{"formula": "displacement of 2 H2O from [Cu(H2O)6]²⁺(aq) by C2H2N3⁻(aq) to form [Cu(C2H2N3)(H2O)4]⁺(aq)", "case": "ligand, in any protonation state: 1,2,3-triazole", "xc": "PBE0-D3(BJ)/SMD//B3LYP-D4 with no outer waters", "remark": "the same calculation in ωB97M-V/SMD missed its lab check; the method's mean absolute error on like measurements is 8.8 log units", "log10 of the binding constant at 25 °C": 15.6}
{"formula": "zircon-type HfSiO4", "case": "interstitial Na diffusion, path: the lowest for long-range travel along one line, charge +1", "xc": "GGA-PBEsol", "remark": "not checked against measurements", "migration barrier [eV]": 0.15, "migration volume (positive if pressure raises the barrier) [Å³]": 0.5, "slope of the migration barrier with tensile biaxial strain in the (001) plane [meV/%]": -24, "slope of the migration barrier with tensile strain under uniaxial stress along [100] [meV/%]": -11}
{"formula": "dehydrated a-SiO2 (strained, exposed Si sites, 1.4 free OH nm⁻²)", "case": "F atom (bonded to Si of the surface; level with the adsorbate-free surface's top heavy atom) of reacted F2 (split into 2 × F (on Si)), at a coverage of 0.69/nm²", "xc": "r2SCAN on r2SCAN+rVV10 geometries", "remark": "one small patch, and a learned potential made the glass; the surface is metastable, as it has a lower form; other products may be lower", "Bader charge of F (ground state) [e]": -0.83, "Bader charge of F (with the core hole, counting its charge) [e]": 0.01, "adsorbate's gain of Bader electrons with the core hole (which overstates the charge transfer)": 0.16}
{"formula": "the gas-phase reaction GeMe3(SiH3) → GeMe2(SiH3) + Me", "xc": "a collision-limit estimate on ωB97M-V//PBE0-D3(BJ)", "remark": "not checked against measurements", "log10 of an upper bound on the high-pressure rate constant in s⁻¹ (200 °C)": -16.6, "log10 of an upper bound on the high-pressure rate constant in s⁻¹ (300 °C)": -10.4, "log10 of an upper bound on the high-pressure rate constant in s⁻¹ (400 °C)": -6.1}
{"formula": "HfO2/SiO2 on Si(001) (model 2)", "case": "Si atom (bonded to 1 O at 1.65 Å and 2 Si at 2.33 Å; 0.0 Å from the defect's centre; 0.6 Å into the Si from the Si/SiO2 interface at the channel's lower face) at a Si dangling bond (backed by two Si and one O) (charge 0; spin moment 1 μB; 0.6 Å into the Si from the Si/SiO2 interface at the channel's lower face) in a stack", "xc": "HSE", "remark": "one small model of the interface", "intrinsic-atomic-orbital (IAO) charge of Si (ground state) [e]": 0.54}
{"formula": "wurtzite AlN", "case": "C_Al, charge state +2, total spin 1/2, point group approx. Cs", "xc": "PBEsol on HSE06 geometries", "net spin on all the Al atoms [electrons]": 0.02, "net spin on all the C atoms [electrons]": 0.01, "net spin on all the N atoms [electrons]": 0.97}
{"formula": "monoclinic HfO2(010) between TiN(001) electrodes", "case": "O atom (bonded to 3 Hf at 1.99 to 2.15 Å; 2.6 Å from the defect's centre; 4.1 Å into the monoclinic HfO2(010) from the electrode's outer plane) at interstitial N (2.1 Å into the monoclinic HfO2(010) from the electrode's outer plane) in a stack", "xc": "r2SCAN ΔSCF", "remark": "atoms' shifts narrowly missed their lab check; one small model of the interface; the stack has a lower, rebuilt form; includes a wider rearrangement of the stack; atoms move off their sites; the oxide's binding energies are probably too high", "core-level O 1s binding energy (from the Fermi level, calibrated to one measured line) [eV]": 530.93}
{"formula": "baddeleyite-type HfO2", "case": "S_O–O_i complex, -2 charge state, on the oxygen site with 3 hafnium neighbors between 2.04 and 2.14 Å", "xc": "r²SCAN", "remark": "such values missed their lab check, which had only other elements; the frozen core may make Hf's shifts 10 to 20% too large", "initial-state Hf 4f binding-energy shift from the perfect crystal (one atom 1.9 Å from the defect's centre) [eV]": -0.58, "initial-state Hf 4f binding-energy shift from the perfect crystal (one atom 2.0 Å from the defect's centre) [eV]": -0.38, "initial-state Hf 4f binding-energy shift from the perfect crystal (one atom 2.5 Å from the defect's centre) [eV]": -0.34, "initial-state Hf 4f binding-energy shift from the perfect crystal (one atom 3.3 Å from the defect's centre) [eV]": -0.19, "initial-state Hf 4f binding-energy shift from the perfect crystal (one atom 3.7 Å from the defect's centre) [eV]": -0.28}
{"formula": "polar orthorhombic (Pca21) HfO2 with Mo on 12.5% of the cation sites and compensating vacancies on 6.25% of the cation sites", "case": "stress-free, one quasi-random Hf26Mo4O64 cell, single domain, axis 1 the long one and 3 along the polarization as counted from fluorite", "xc": "r2SCAN+rVV10", "remark": "not checked against measurements", "piezoelectric constant e31 [C/m²]": -3.13, "piezoelectric constant e32 [C/m²]": -2.33, "piezoelectric constant e15 [C/m²]": -0.68, "piezoelectric constant e24 [C/m²]": 0.49}
{"formula": "gaseous AlFI⁻", "case": "singlet, anion of: fluoroiodoaluminium", "xc": "ωB97X-D3(BJ)", "Hirshfeld charge on the Al atom [e]": -0.10, "Hirshfeld charge on the F atom [e]": -0.39, "Hirshfeld charge on the I atom [e]": -0.50}
{"formula": "the reaction CH3* → CH2* + H* on Si-terminated IrSi(011) (axes b < a < c)", "xc": "r2SCAN+rVV10//rev-vdW-DF2", "remark": "not checked against measurements", "reaction energy (each species adsorbed separately) [eV]": 0.44}
{"formula": "Ta", "sg": "Im-3m", "case": "under [100] uniaxial compressive stress", "xc": "RPBE", "true compressive stress (at 0.8% compressive strain) [GPa]": 1.03, "true compressive stress (at 2% compressive strain) [GPa]": 2.69, "true compressive stress (at 4% compressive strain) [GPa]": 5.40, "true compressive stress (at 5% compressive strain) [GPa]": 6.48, "true compressive stress (at 5.5% compressive strain) [GPa]": 6.79, "true compressive stress (at 6% compressive strain) [GPa]": 6.80}
{"formula": "aqueous cleavage of the Al-O bond of [Al(H2O)5-OH2]³⁺ by water", "case": "water exchange in pure water, 3 additional explicit water molecules", "xc": "LC-ωPBE-D3(BJ)/SMD//B3LYP-D4", "remark": "this method missed its lab check; continuum solvation is poor at so high a charge; ωB97M-V's barriers on metals are below measured ones", "Gibbs energy barrier at 25 °C (largest rise from the reactants or any minimum reached first) [kJ/mol]": 57.4, "log10 of the Eyring rate per bond in s⁻¹ (25 °C, in pure water)": 2.7}
{"formula": "the reaction CH2C(C)CH* → CH2CC* + CH* on Si-terminated tetragonal MoSi2(112)", "xc": "r2SCAN+rVV10//rev-vdW-DF2", "remark": "not checked against measurements; the surface itself rearranges", "reaction energy (each species adsorbed separately) [eV]": 0.52}
{"formula": "zinc blende GaAs", "sg": "F-43m", "case": "O_As–H_i complex, charge 0, atom: As with 4 Ga at 2.43 to 2.44 Å, 3.3 Å from the defect", "xc": "r2SCAN ΔSCF", "remark": "such values missed their lab check; one k-point can split like atoms by about 0.3 eV", "core-level As 3d binding-energy shift (relative to the perfect crystal) [eV]": -0.12, "initial-state part of the As 3d shift (relative to the perfect crystal) [eV]": -0.15, "final-state (screening) part of the As 3d shift (relative to the perfect crystal) [eV]": 0.03}
{"formula": "reaction AlH(Cp)* → Al(Cp)* + H* on Al-terminated RuAl(100)", "xc": "rev-vdW-DF2", "remark": "this method missed its lab check", "activation barrier from the adsorbed reactant [eV]": 0.59}
{"formula": "wurtzite GaN with B on 4.17% of the cation sites", "case": "(0001) film at +3% biaxial strain, one quasi-random Ga46B2N48 cell", "xc": "r²SCAN", "remark": "not checked against measurements", "electromechanical coupling kt² [%]": 3.2}
{"formula": "unmodified ruthenium (0001)", "case": "ordered monolayer of the thiol C11H25NS (R-SH → RS* + ½ H2, R = 11-aminoundecyl), 5.29 molecules/nm², 1 per cell", "xc": "rev-vdW-DF2", "remark": "this kind of calculation missed its lab check", "monolayer thickness (from the uncoated surface's top atom to the molecules', not counting H) [Å]": 17.3}
{"formula": "4H-SiC", "case": "As_Si–V_C complex, Si_h–C_k site pair, total magnetization 1 μ_B (q = 0) and 0 μ_B (q = -1)", "xc": "HSE", "mass-weighted displacement ΔQ between the charge states (0/-1) [amu^½ Å]": 2.31, "largest displacement of an atom between the charge states (0/-1) [Å]": 0.30}
{"formula": "hydroxylated monoclinic ZrO2 (-111) surface with a bridging OH density of 4.5 nm⁻²", "case": "reaction O-[C6H11]* + Ru(EtCp)2 → O-Ru(EtCp)* + [C6H11]EtCp (Ru(EtCp)2 = bis(ethylcyclopentadienyl)ruthenium) at a full inhibitor layer of 3-hexyne (bound by hexyne + H* → C6H11*; 3.0 per nm²), less one molecule per cell,, 1.33 nm² periodic slab, gas held at 10 Pa", "xc": "transition-state theory on rev-vdW-DF2//r2SCAN+rVV10", "remark": "not checked against measurements; from a constrained structure, not a true saddle; other bonds change too; the reference layer relaxed to a lower form; the separated products may be too high; with estimated vibrations", "log10 of the net rate per site in s⁻¹, ignoring competing reactions (150 °C)": -33.7, "log10 of the net rate per site in s⁻¹, ignoring competing reactions (250 °C)": -27.6, "log10 of the net rate per site in s⁻¹, ignoring competing reactions (350 °C)": -23.5}
{"formula": "Cl transfer from TiCpCl3* to AlH3* to form TiCpCl2* and AlH3Cl* on Al-terminated Al3Ti(110)", "xc": "rev-vdW-DF2", "remark": "this method missed its lab check; only an estimate, as no saddle converged", "activation barrier from the separately adsorbed reactants [eV]": 0.54}
{"formula": "amorphous Al2O3 with 7.2 OH per nm²", "case": "reaction O-[C3H9Si]* + Ru(EtCp)2 → O-Ru(EtCp)* + [C3H9Si]EtCp (Ru(EtCp)2 = bis(ethylcyclopentadienyl)ruthenium) at a full inhibitor layer of (dimethylamino)trimethylsilane (bound by SiMe3(NMe2) + H* → SiC3H9* + C2H7N; 2.7 per nm²), 1.11 nm² cell", "xc": "ωB97M-V//r2SCAN+rVV10", "remark": "not checked against measurements; a higher saddle may lie on the way; from a constrained structure, not a true saddle; one patch of a glass that a learned potential made; the slab has a lower form", "transition-state energy (relative to the separated reactants) [eV]": 3.38, "activation barrier (from the adsorbed state) [eV]": 4.25}
{"formula": "anatase (TiO2)", "case": "Zr_Ti", "xc": "r²SCAN", "remark": "this charge state isn't settled", "Bader charge of the Zr atom (defect charge +2) [e]": 2.69}
{"formula": "gas-phase electron-impact dissociative ionization e + PCl3 → PCl2⁺ + Cl + 2e", "xc": "ωB97M-V//ωB97X-D3(BJ)", "remark": "not checked against measurements", "thermochemical threshold energy at 0 K [eV]": 11.82}
{"formula": "Ga(C3H10N2)(H2O)4³⁺ (aq)", "case": "octahedral, singlet, ligand bound by 2 amine N; ligand, in any protonation state: 1,3-diaminopropane", "xc": "ωB97M-V/SMD//B3LYP-D4 with no outer waters", "intrinsic atomic orbital charge on Ga [e]": 1.34, "intrinsic atomic orbital charge on the 1,3-diaminopropane ligand [e]": 0.69, "mean intrinsic atomic orbital charge per water ligand [e]": 0.24, "intrinsic atomic orbital charge on the most positive H [e]": 0.453}
{"formula": "D019 Al3Y(0001) with one adsorbed F atom per cell", "case": "slab supercell with a 137 Å² surface area per side", "xc": "r²SCAN", "remark": "not checked against measurements; includes a change of the whole surface's reconstruction", "fraction of reflected electrons that keep their in-plane wavevector": 0.46, "fraction of electrons reflected into another band": 0.41}
{"formula": "gas-phase reaction AsH2(tBu) + H2O → AsH(tBu)(OH) + H2", "xc": "PBE0-D3(BJ)", "remark": "not checked against measurements", "reaction enthalpy at 298 K [kJ/mol]": 31.2, "reaction entropy at 298 K and 1 bar [J/(mol K)]": -26}
{"formula": "perovskite CaTiO3 with 4 Sn for Ti in 8 formula units", "case": "one quasi-random cell, stress-free", "xc": "HSE06 on r2SCAN+rVV10 geometries", "remark": "not checked against measurements", "energy relative to 0.5 perovskite CaTiO3 + 0.5 perovskite CaSnO3 [meV per formula unit]": 48.9}
{"formula": "gas-phase dissociative electron attachment e⁻ + Si(tBu)Cl3 → Si(tBu)Cl2 + Cl⁻", "xc": "PBE0-D3(BJ)//ωB97X-D3(BJ)", "remark": "not checked against measurements", "thermochemical threshold energy at 0 K [eV]": 1.16}
{"formula": "aqueous half-reaction [MoOF4(H2O)]⁻ + H⁺ + e⁻ ⇌ [MoF4(OH)(H2O)]⁻", "xc": "ωB97M-V/C-PCM//B3LYP-D4 with no outer waters", "remark": "the same calculation in ωB97M-V/SMD missed its lab check", "standard reduction potential vs SHE [V]": -0.40}
{"formula": "surface reaction CH2CN_ads → CH2_ads + CN_ads on NiSi2(111), Si termination", "xc": "optB88-vdW//rev-vdW-DF2", "remark": "not checked against measurements", "reaction energy (each species adsorbed separately) [eV]": 0.61}
{"formula": "the gas-phase dissociation SiMe → Si + CH3", "xc": "B2GP-PLYP-D3(BJ)//ωB97X-D3(BJ)", "remark": "not checked against measurements", "bond dissociation energy at 0 K [eV]": 2.89}